Ti in an interstitial position in germanium (Ge) (net spin moment: 2 μB for charge +2, 3 μB for charge +1) was studied in r2SCAN (remark: one charge would lose its carrier to a band), where its ΔQ (+2/+1) equals 1.53 amu^½ Å and its largest atomic displacement between the +2 and +1 charge states equals 0.08 angstrom.

Within DLPNO-CCSD(T)/CBS//B3LYP-D4 plus ωB97M-V/SMD solvation, the cleavage of the Si–H bond in SiH(SiH3)2-H (Si cluster model) by aqueous H2F3⁻ (3 additional explicit H₂O, etchant at 1 mol L⁻¹, associative reaction path) (remark: this method missed its lab check) is found to have an effective activation Gibbs energy at 25 °C (maximum rise above the lowest preceding minimum, reactants included) of 95.0 kJ mol⁻¹ and a log10 of the per-bond transition state theory rate in s⁻¹ at 25 °C in 1 M etchant of -3.8.

A C dopant on a N site paired with a C dopant on a N site in beta-silicon nitride (P63/m, hexagonal) (charge -1, spin 1/2, on the N site with 3 Si at a mean 1.73 Å and the N site with 3 Si at a mean 1.73 Å, about C3h symmetry, nucleus: Si with 4 N at 1.73 to 1.74 Å, 4.35 Å from the atom with the most spin, mean of 6 alike) was studied in DD-PBE0 on HSE06 geometries (remark: this charge is never the stable one), where its site spin magnetisation (Voronoi-cell integration) equals 0.001 electrons.

monoclinic (P21/c) HfO2 with Al on 6.25% of the cation sites, Sc on 6.25% of the cation sites and compensating vacancies on 3.12% of the O sites (stress-free, one quasi-random Hf28Al2Sc2O62 cell) was studied in PBEsol (remark: not checked against measurements), where its shortest axis of the pseudocubic unit cell equals 5.104 angstrom, its intermediate pseudocubic lattice parameter equals 5.138 angstrom and its long-axis lattice parameter of the pseudocubic cell equals 5.246 angstrom.

An In atom (neighbours O at 2.10, 2.11, 2.15, 2.17 and 2.29 Å; nearest metal Zn at 3.02 Å; 2.97 Å from the defect) at interstitial H (charge +1; as a hydroxyl; nearest metals Ga at 2.5 Å, In at 2.8 Å, In at 2.9 Å, In at 3.0 Å and In at 3.0 Å) in low-density a-InGaZnO4 model with ρ = 4.75 g·cm⁻³ was studied in r2SCAN (remark: not checked against measurements; a learned potential made the glass; includes a lasting rearrangement of the glass; without the cell's charged background, about 0.2 eV higher per unit of positive charge; with the core hole its sign may differ), where its initial-state indium 1s core-electron binding energy minus its mean value in the film without defects equals 0.58 eV and its initial-state In 1s core-level binding energy shift relative to the same atom in the defect-free structure equals 0.69 eV.

Within HSE06 on r2SCAN geometries, a Zn atom (bonded to 4 O; 3.55 Å from the defect) at an O vacancy holding one H (charge +1; as H on metal; the missing O was bonded to 4 In and 1 Zn; nearest metals Zn at 1.9 Å, In at 2.4 Å, In at 2.6 Å, In at 2.8 Å and In at 2.8 Å) in amorphous InZnO_x (In/Zn = 5/1) (remark: such values missed their lab check; a learned potential made the glass) is found to have a ⁶⁷Zn C_Q of 18.1 MHz.

Within a collision-limit estimate on CCSD(T)//PBE0-D3(BJ), the gas-phase reaction [LuF3]2 → 2 LuF3 (remark: not checked against measurements) is found to have an upper bound on log10(k∞/s⁻¹) at 200 °C of -11.6, an upper bound on log10(k∞/s⁻¹) at 300 °C of -6.3 and an upper bound on log10(k∞/s⁻¹) at 400 °C of -2.6.

An Al atom (bonded to O and 2 C, and to O of the surface) of intact adsorbed AlMe2(OiPr) on amorphous SiO2 with 4.1 OH groups/nm² (adsorbate coverage of 0.69 per nm²) was studied in PBEsol ΔSCF on r2SCAN+rVV10 geometries (remark: not checked against measurements; one small patch, and a learned potential made the glass; the surface is metastable, as it has a lower form; at best metastable, as a reacted form is lower), where its Al 2p3/2 XPS chemical shift with respect to Al bound to O and 2 C in gas-phase dimethylaluminium isopropoxide equals -0.33 eV.

An unsupported 1.72-nm-thick nanosheet with (100) faces, made of tetragonal tantalum arsenide (TaAs) (I41md, tetragonal) (10 ML thick) was studied in r2SCAN (remark: this method missed its lab check on elements' work functions), where its Φ equals 4.79 eV.

An In atom (neighbours O at 2.01, 2.13, 2.19 and 2.22 Å; nearest metal Ga at 2.86 Å; 1.91 Å from the defect) with the most spin in its sphere at an O vacancy (charge +1; the missing O was bonded to 3 In and 1 Ga; nearest metals In at 1.9 Å, In at 2.3 Å, In at 2.5 Å, Ga at 2.8 Å and In at 3.8 Å) in a-InGaZnO (In:Ga:Zn = 3:2:1) was studied in r2SCAN (remark: not checked against measurements; a learned potential made the glass; it may ionize in a larger cell; this method's Ga and In couplings were 30 to 70% too small in two measured radicals; the isotropic part lacks core polarization; this form is never the stable one in HSE06), where its isotropic part of the ¹¹⁵In hyperfine tensor equals 2270 MHz, its ¹¹⁵In HFCC (smallest-magnitude principal component) equals 2208 MHz, its A_mid(¹¹⁵In) (hyperfine principal value of intermediate magnitude) equals 2213 MHz and its largest-magnitude eigenvalue of the In-115 hyperfine matrix equals 2390 MHz.

Within r2SCAN on r2SCAN+rVV10 geometries, Y in place of Hf paired with a vacancy of O at the 180° domain wall on (100) in polar orthorhombic (Pca21) Hf0.5Zr0.5O2 (with the tetragonal pattern reversed and the polar layers in register, cations ordered in planes that alternate along c, charge +1, defect at (0, 0, 0) and (0.25, -0.25, 0.25) of the non-polar parent's cell, 3-fold O site, one defect per 51 Å² of wall) (remark: not checked against measurements; the wall slides freely from some places; uncorrected for its images' field, which can attract the wall) is found to have an E_bind (defect–wall, positive when attractive) of 1.319 eV.

The reaction Ca* + 2 F* → Ca vacancy + CaF2(g) at a top Ca atom (originally bonded to 7 F) on CaF2(111) (1.52 nm² cell) was studied in HSE06-D3(BJ)//r2SCAN+rVV10 (remark: not checked against measurements), where its desorption energy of the etching product equals 6.46 eV.

the intrinsic stacking fault (ISF) on (111) in random fcc Au0.75Pd0.25 (local composition same as the bulk alloy (unsegregated)) was studied in PBEsol on r2SCAN geometries (remark: the same calculation in r2SCAN missed its lab check), where its planar fault energy equals 87.9 mJ/m².

gaseous Ir(C5Me5) (name: (pentamethylcyclopentadienyl)iridium) was studied in PBE0-D3(BJ)//ωB97X-D3(BJ) (remark: not checked against measurements; a ground state's spin is unsure), where its vertical ionization potential equals 5.75 eV, its adiabatic ionisation potential (AIP) equals 5.64 eV, its VEA equals 0.73 eV and its adiabatic electron affinity equals 0.85 eV.

The etch step (*Ge)2SiF2 + HF(g) + H2O(g) → (*Ge)SiF3 + *GeH + H2O(g) (HF breaking the Si-Ge back bond, with H2O as the proton's relay; once the site has reacted with 1 HF) on Si0.5Ge0.5(100)-2×1 capped with one H per dimer atom (1.22 nm² cell, Si site starting with 1.60 and 1.60 Å bonds to F and 2.37 and 2.37 Å bonds to Ge) was studied in ωB97M-V//r2SCAN+rVV10 (remark: not checked against measurements; one random arrangement of the alloy), where its pre-reaction coadsorption energy of both molecules, negative when bound equals -0.81 eV, its net reaction energy including product desorption, relative to the separated reactants equals -1.15 eV, its reaction energy from the separated reactants to the adsorbed products, before desorption equals -1.29 eV and its desorption energy of the volatile product equals 0.14 eV.

near-interface Ge dangling bond (back bonds: 2 Ge, 1 O) in Al2O3 on Ge(001) (0.3 Å into the Ge from interface 2, the lower (001) face of Ge against Al2O3, total charge 0, reaction: Ge-H → bare Ge + H in a nearby bond) was studied in HISS + transition-state theory with a kT/h prefactor (remark: one path at one site in one model; not checked against measurements), where its log10 kf (kf in s⁻¹, ZPE-corrected) at 125 °C equals -14.2, its log10 kf (kf in s⁻¹, ZPE-corrected) at 400 °C equals -2.9, its log10 of the reverse-reaction rate per second with zero-point vibrational energy correction, 125 °C equals 7.5 and its log10 of the reverse-reaction rate per second with zero-point vibrational energy correction, 400 °C equals 10.0.